Calculated properties

NbWGaC (Pm) by PET-MAD-S 1.6 (machine-learned potential) (remark: without LO-TO splitting) → highest-frequency Γ mode without LO–TO splitting 694 cm-1
ordered Sr0.5Ca0.5O (P-3m1, #164) by PBEsol → lowest zone-center optical phonon frequency (negative if imaginary) 80.39 cm-1, ε_∞ (isotropic average) 3.990, long-wavelength index of refraction (isotropic average) 1.998, birefringence n_∥ − n_⊥ relative to the optic axis 0.052
RbCdCl2Br (P4/mmm, #123), at the lattice parameters of CsCdCl2Br by BLYP → G_VRH 9.11 GPa, polycrystalline Young's modulus (Hill) 23.80 GPa, elastic tensor component C11 37.75 GPa, elastic tensor component C12 12.43 GPa, elastic tensor component C13 11.37 GPa
Ga2STe2 (Imm2, #44), (100) in-plane biaxial strain of -1.5% by PBEsol → strain energy 3.490 meV/atom, avg. in-plane stress (+ = tension) -1.244 GPa
W6CoPtNi4 (Amm2, #38), (100) in-plane biaxial strain of -3% by r2SCAN+SOC → average DOS within approximately ±0.4 eV of the Fermi level 0.747 states/eV per atom
AgBC4N4 (silver tetracyanoborate) (P-43m, #215), uniaxial [001] strain of +0.8% by DD-r2SCANH → theoretical band gap 8.50 eV
PdNi6 (C2/m, #12) by EAM (force field) → G_VRH 68.08 GPa, polycrystalline Young's modulus (Hill) 179.8 GPa, VRH Poisson's ratio 0.321, polycrystalline longitudinal sound velocity 5.231 km/s, transverse acoustic velocity v_T in polycrystalline form 2.688 km/s, elastic-constant Debye temperature T_D 396.5 K
Sc3Ir2Zn (P4/mmm, #123), at the lattice parameters of Sc3Co2Zn by LDA (VWN)+SOC → average DOS within approximately ±0.2 eV of the Fermi level 0.388 states/eV per atom
C8H18N2Se4 (C2/m, #12), at the lattice parameters of C8H18N2S4 by r2SCAN+D3(BJ) → theoretical band gap 1.46 eV
TaPt2Ni (I-4m2, #119) by SCAN (remark: doubtful: it includes the strain energy of another functional's geometry) → formation energy -0.72 eV/atom
Mg2Co2Ga (Immm, #71) by PBEsol → formation energy -0.08 eV/atom
MgAuSb (F-43m, #216) by r²SCAN → atomic volume 22.6 Å³/atom
Al2SbBi (P-4m2, #115) by PET-OMAD-S (machine-learned potential) → formation energy 0.00 eV/atom
paraelectric lithium niobate (R-3c, #167) by r²SCAN → bulk modulus B 159 GPa; vs measured: LiNbO3 (R3c): bulk modulus 112 GPa
C5H4N2O3S2 (P-1, #2), at 2 gigapascals by r2SCAN+rVV10 → effective mass of electrons 1.98 mₑ
Rh2Ni7 (Fmmm, #69) by PBEsol+SOC → theoretical band gap 0.00 eV